First-principles data

Formula, Symmetry, System, Theory, Remark, Result
rhombohedral molybdenum disulfide, -, "Si at the Mo position (SiMo), 1 in 12", r²SCAN+D3(BJ), -, lattice constant a 3.190 Å; lattice constant c 18.29 Å; mean distance from the doped site to its 6 nearest neighbours 2.332 Å; change in volume per atom 0.323 %
Sr2AlNbO6, Fm-3m, "Cd substituting for Nb, 1 in 4", r²SCANh, "doubtful: the moment doesn't fit the electron count, so bands are partly filled on this k-mesh", calculated widest gap near the Fermi level 3.118 eV; calculated gap between filled and empty levels 0.000 eV; net spin moment of the cell 2.248 μB; largest spin moment on one atom 0.235 μB
Y10Sn3As3, P-62m, "neutral As-on-Sn antisite, 32-atom cell", PBEsol, -, density of states within about 0.4 eV of the Fermi level 0.746 states/eV per atom
Al6Cu2CoIr, P3m1, "neutral Cu on the Co site (CuCo), 40-atom cell, from the pure elements", LDA, doubtful: it includes the strain energy of another functional's geometry, formation energy 0.65 eV
(11-20)-oriented Bi2CaLi2Na2 surface, R-3m, 9.9 Å film, HSE06, -, surface energy 0.44 J/m²
(10-10)-oriented AgMgCl3 surface, P-31m, 5.7 Å film, r²SCAN, -, calculated band gap 3.77 eV
La5Si3O, Fmmm, "neutral vacant La site (VLa) (17-fold site), 36-atom cell", HSE06, -, density of states within about 0.4 eV of the Fermi level 0.490 states/eV per atom
Cu2MnRb2Te4, -, "thin film exposing the (110) face, about 8 Å thick (on the ordered crystal's own axes), with Se for the outermost Te", PBEsol, -, mean distance to the nearest neighbour 2.664 Å; height between the outermost atoms 7.537 Å; distance from a replaced site to the nearest atom of the rest of the film 2.250 Å
GaNbZr, I4/mmm, "Al at the Ga position (AlGa), 1 in 10", BEEF-vdW, doubtful: it includes the strain energy of another functional's geometry, substitution energy 0.37 eV
CuLaMgAsP, Cm, -, AM05, -, hole mass (harmonic mean over directions) 0.366 m_e
(0 1 0)-oriented ordered In0.2Al0.8As0.4Sb0.6 surface, Cm, 4.3 Å film, HSE12, -, calculated smallest direct gap 2.511 eV
Al3B3As4Sb2, P3m1, -, r²SCAN, -, shear modulus (Hill average) 54.85 GPa; Young's modulus (Hill average) 135.0 GPa; elastic constant C11 151.6 GPa; elastic constant C12 43.93 GPa; elastic constant C13 39.35 GPa
WTa10, C2/m, -, PBEsol, -, elastic Debye temperature 263.1 K
nickel metavanadate (NiV2O6), Amm2, "(0 1 0) slab, 8.0 Å film", PBEsol+U, doubtful: it includes the strain energy of another functional's geometry, surface energy 0.60 J/m²
(10-10)-oriented ZnCdMgS3 surface, P63mc, 6.9 Å film, LDA, -, ionization potential 4.37 eV
(11-20)-oriented Al2GaAs3 surface, P3m1, 8.0 Å film, PBEsol+D3(BJ), -, ionization potential 5.26 eV